Calculated properties

Q: What does PBEsol ΔSCF on r²SCAN+rVV10 geometries give for a surface Zr atom (bonded to 6 O, and to O of the adsorbate; 1.3 Å below the adsorbate-free surface's top heavy atom) beside intact adsorbed CF3COOH on clean monoclinic ZrO<sub>2</sub>(-111) surface (adsorption density 0.75 nm⁻²) (remark: its lab check passed, but had no case like this; at best metastable, as a reacted form is lower; a bond of the surface opens; less sure for a transition metal in a compound)?
A: The Zr 3d5/2 CLS relative to the substrate component is 0.12 eV.

Q: What does PBEsol ΔSCF on r²SCAN+rVV10 geometries give for a Zr atom (bonded to 4 N, and to 2 Si of the surface) of intact adsorbed Zr(NEtMe)4 on bare Si(100) p(2×2) surface with tilted dimers (adsorption density 0.42 nm⁻²) (remark: not checked against measurements; partly dissociated, with a bond stretched by over 18%; less sure, as electrons probably drifted into a level that the hole pulls down; less sure for a transition metal in a compound)?
A: The core-level Zr 3d5/2 binding-energy shift (relative to Zr bonded to 4 N in gaseous Zr(NEtMe)4) is 0.66 eV.

Task: estimate the HSE06 ΔSCF on r²SCAN+rVV10 geometries result for a Zr atom (in C12H33N4Zr; bonded to 4 N, and to 2 O of the surface) of reacted Zr(NEtMe)4 (turned into C12H33N4Zr (with H from the slab, on Ga and O)) on amorphous InGaZnO4 with 6.9 OH per nm² (coverage 0.43 per nm²) (remark: not checked against measurements; one small patch, and a learned potential made the glass; the surface is metastable, as it has a lower form; other products may be lower; less sure for a transition metal in a compound).
Answer: core-level Zr 3d5/2 binding-energy shift (relative to Zr bonded to 4 N in gaseous Zr(NEtMe)4) 0.23 eV

Task: estimate the r²SCAN ΔSCF on r²SCAN+rVV10 geometries result for a Zr atom (in C7H12NOZr; bonded to O, N and 5 C, and to 2 O of the surface) of the adsorbed product of the step O-Zr(C5H5)(NMe2)2* + H2O → O-Zr(C5H5)(NMe2)(OH)* + HNMe2 (earlier: ZrCp(NMe2)3 binds at O-H and loses NMe2 as HNMe2) on OH-terminated m-HfO<sub>2</sub>(-111) (terminal OH: 2.3 nm⁻², bridging OH: 2.3 nm⁻²) (adsorption density 0.76 nm⁻²) (remark: not checked against measurements; the product may have lower forms; less sure for a transition metal in a compound).
Answer: zirconium 3d5/2 core-level binding-energy shift relative to gas-phase CpZr(NMe2)3 Zr bonded to 3 N and 5 C 0.88 eV, initial-state part of the Zr 3d5/2 shift (relative to Zr bonded to 3 N and 5 C in gaseous ZrCp(NMe2)3) 1.64 eV and final-state (screening) part of the Zr 3d5/2 shift (relative to Zr bonded to 3 N and 5 C in gaseous ZrCp(NMe2)3) -0.76 eV